Simulation summary

Calculations on an O atom (neighbours Ga at 1.86 Å (which has 5 O), Zn at 1.89 Å (5 O), Zn at 1.90 Å (4 O); 3.94 Å from the defect) at an O vacancy (charge +2; the missing O was bonded to 3 In and 1 Zn; nearest metals Zn at 2.0 Å, In at 2.2 Å, In at 2.6 Å, Zn at 2.8 Å and In at 3.2 Å) in amorphous 2:1:2 indium-gallium-zinc oxide (broadening width 1 eV, energies corrected to reproduce the experimental peak in ZnO) with r2SCAN with half a core hole (remark: such values missed their lab check; a learned potential made the glass) yield a photon energy of the 5th of 6 absorption maxima at the oxygen K edge of 543.1 eV and a photon energy of the 6th of 6 absorption maxima at the oxygen K edge of 546.3 eV.
With DFT (r2SCAN), we obtain for an O atom (bonded to 4 Ga; 2.53 Å from the defect) at an O vacancy (charge +2; the missing O was bonded to 3 Ga; nearest metals Ga at 1.4 Å, Ga at 2.0 Å, Ga at 2.3 Å, Ga at 2.7 Å and Ga at 3.3 Å) in a-Ga2O3 (remark: not checked against measurements; a learned potential made the glass; without the cell's charged background, about 0.2 eV higher per unit of positive charge; with the core hole its sign may differ) an initial-state O 1s core-level binding energy shift relative to the O average in the defect-free film of -0.04 eV and an initial-state oxygen 1s core-electron binding energy minus that of the same atom without the defect of 0.07 eV.
With harmonic transition-state theory on RPBE//rev-vdW-DF2, we obtain for the reaction AlH(acac)* → Al(acac)* + H* on Al-terminated NiAl(100) (acac: acetylacetonate) a log₁₀ of the forward rate constant kf (s⁻¹) at 200 °C of 6.7, a log₁₀ of the forward rate constant kf (s⁻¹) at 300 °C of 7.9, a log₁₀ of the forward rate constant kf (s⁻¹) at 400 °C of 8.8 and a log10(k_rev/s⁻¹) at 300 °C, per site at unit coverages of 9.9.
With PBEsol on HSE06 geometries, we obtain for V_{Ga}-Si_{Ga} in ZB gallium arsenide (charge -1, spin 1/2, about C1 symmetry, nucleus: As with 4 Ga at 2.46 to 2.50 Å, 4.08 Å from the atom with the most spin) a ⁷⁵As NQCC of 13.5 MHz and a ∫(ρ↑ − ρ↓) dV over the atom's Voronoi cell of 0.041 electrons.
Calculations on the reaction BH3* → BH2* + H* on Mo(110) precovered with 2.7 N(CH3)2 per nm² (1.12 nm² cell) with harmonic transition-state theory on rev-vdW-DF2 (remark: this method missed its lab check on clean surfaces' barriers; any barrier to entering the layer is left out) yield a log10 of the reactive sticking coefficient at 300 °C, neglecting site blocking by the layer of 0.0.
Calculations on an O atom (bonded to 2 Ga and 1 Zn; 2.86 Å from the defect) at an O vacancy holding two H (charge +2; as one H on metal and a hydroxyl; the missing O was bonded to 2 Ga and 1 Zn; nearest metals Ga at 1.8 Å, Ga at 1.9 Å, Zn at 3.2 Å, Ga at 3.4 Å and Ga at 3.5 Å) in Ga-Zn-O in the amorphous phase (Ga:Zn at. ratio 2:1) with DFT (r2SCAN) (remark: not checked against measurements; a learned potential made the glass; without the cell's charged background, about 0.2 eV higher per unit of positive charge; with the core hole its sign may differ) yield an initial-state O 1s core-level binding energy shift relative to the O average in the defect-free film of 0.03 eV and an initial-state oxygen 1s core-electron binding energy minus that of the same atom without the defect of 0.15 eV.
With DFT (r2SCAN), we obtain for chlorine trapped by the nickel vacancy in Al3Ni2 (P-3m1) (Cl coordination: 4 Al, incl. E_f(V_Ni) vs. elemental Ni, Cl source: HCl, H2 released) (remark: not checked against measurements) an energy of solution ΔE_sol (ZPE not included) of 3.61 eV and a dissolution energy including zero-point vibrational energy of 3.60 eV.
With hybrid DFT (HSE06), we obtain for the point defect Ni_{Y} in YAG (YAG) (remark: less sure for a partly filled d or f shell; the carriers may be the host's own; a charge may not be stable; the host's gap may be too narrow; this method missed its lab check) a (+2/+1) thermodynamic transition level above the valence band edge of 0.43 eV and a (+2/+1) thermodynamic transition level below the conduction band edge of 5.85 eV.
With HISS, we obtain for the dangling orbital on indium coordinated by two P and one O in the vicinity of the interface that HfO2 forms with the In-terminated (001) surface of InP (0.9 Å into the InP from interface 2, the lower cation-terminated (001) face of InP against HfO2, total charge 0, reaction: In-H → bare In + H in a nearby bond) (remark: one path at one site in one model; the atom ends bonded to another, not bare; the bonds that change differ from those named; the products have a lower arrangement; not checked against measurements) a reverse activation energy of 0.90 eV and a ΔE = E_final − E_initial of 1.17 eV.
With ωB97M-V//r2SCAN+rVV10, we obtain for the etch step HF(g) → F (on 1 Zn) + H (on 1 S), with the surface's Zn-S parted (HF splitting its H-F bond, starting over Zn and S) on bare zinc-blende ZnS(110) (simulation cell with a 1.22 nm² cross-section parallel to the surface) (remark: not checked against measurements; the product is barely a minimum) an energy of the product relative to the separated reactants of 0.43 eV.
With DFT (r2SCAN), we obtain for a Ga atom (bonded to 4 O; 3.56 Å from the defect) at interstitial H (charge +1; as a hydroxyl; nearest metals Ga at 2.6 Å, Ga at 2.6 Å, Ga at 2.7 Å, Ga at 3.1 Å and In at 3.3 Å) in In-Ga-O in the amorphous phase (In:Ga at. ratio 1:2) (remark: not checked against measurements; a learned potential made the glass; includes a lasting rearrangement of the glass; without the cell's charged background, about 0.2 eV higher per unit of positive charge; with the core hole its sign may differ) an initial-state Ga 1s core-level binding energy shift relative to the Ga average in the defect-free film of 0.32 eV and an initial-state gallium 1s core-electron binding energy minus that of the same atom without the defect of 0.17 eV.
Calculations on V_{Te}-As_{Te} in zinc-blende cadmium telluride (lowest-energy configuration for each charge state) with hybrid DFT (HSE06) (remark: not checked against measurements) yield a formation energy change ΔE_form at the VBM for defect charge +1 and a -1.5% hydrostatic change in cell volume of 62 meV, a formation energy change ΔE_form at the VBM for defect charge +1 and a +1.5% hydrostatic change in cell volume of -67 meV, a strain-induced change in formation energy of the defect in charge state +1 with the Fermi level at the valence band maximum, most favourable orientation, (001) biaxial strain of -2% of 95 meV, a strain-induced change in formation energy of the defect in charge state +1 with the Fermi level at the valence band maximum, most favourable orientation, (001) biaxial strain of +2% of 10 meV, an E_form(ε = -1%) − E_form(ε = 0), uniaxial σ ∥ [110], q = +1, EF = EV, lowest-energy orientation of 51 meV and an E_form(ε = +1%) − E_form(ε = 0), uniaxial σ ∥ [110], q = +1, EF = EV, lowest-energy orientation of 4 meV.
With HSE06-D3(BJ)//r2SCAN+rVV10, we obtain for the etch step (*Si)2SiF2 + Br2(g) → (*Si)SiBrF2 + *SiBr (Br2 breaking the Si-Si back bond; once the site has reacted with 1 F2) on F-covered Si(111) with one adatom bound to each topmost Si (computational cell spanning 1.15 nm² in the surface plane) (remark: not checked against measurements; an adsorbed atom starts beneath the surface; other bonds change too) an energy change on forming the product from the separated reactants of -1.08 eV and a relative energy of the product at the best site found (separated reactants as zero) of -1.20 eV.
Calculations on V_{Ga}-Be_{Ga} in wurtzite gallium nitride (charge -1, spin 3/2, about C1 symmetry, nucleus: Ga with 4 N at 1.93 to 1.96 Å, 4.75 Å from the atom with the most spin) with hybrid DFT (HSE06) (remark: the isotropic part lacks core polarization) yield an A_iso(⁶⁹Ga) of -32.7 MHz and an axial hyperfine coupling constant b of ⁶⁹Ga (with A∥ = a + 2b) of 0.38 MHz.
Calculations on an O vacancy holding one H in amorphous In-W oxide (In:W = 5:1) with DFT (r2SCAN) (remark: a learned potential made the glass; not checked against measurements; only 6 of 12 sites gave a value) yield a std. dev. of ΔEr per H over sites, vacancy filled from H2 gas, charge +2 when empty and +1 when filled, Fermi level at the conduction band minimum of 0.32 eV.
Calculations on vanadium on the As site in arsenic selenide (C2/m) (4i lattice site, nearest-neighbour shell of 6 Se atoms, mean separation 2.68 Å) with DD-RSH-CAM yield a distance between V and its nearest neighbor Se in the 0 charge state of 2.56 Å, a distance of the V atom from the lattice site, charge 0 of 0.15 Å, a distance between V and its nearest neighbor Se in the -1 charge state of 2.63 Å and a distance of the V atom from the lattice site, charge -1 of 0.15 Å.